Simulation summary

[LAK on r2SCAN geometries] InGaZnO4 in a low-density amorphous state at 4.75 g/cm³, O atom (bonded to 2 In and 1 Zn; 3.50 Å from the defect) at an O vacancy (charge +2; the missing O was bonded to 1 In, 1 Ga and 1 Zn; nearest metals Zn at 1.7 Å, In at 2.3 Å, Ga at 2.3 Å, Ga at 3.3 Å and Zn at 3.5 Å) (remark: such values missed their lab check; a learned potential made the glass): electric quadrupole coupling constant C_Q of the O-17 nucleus = -4.98 MHz